* BiTa7O19 (space group No. 188): HSE06 formation enthalpy -2.79 eV/atom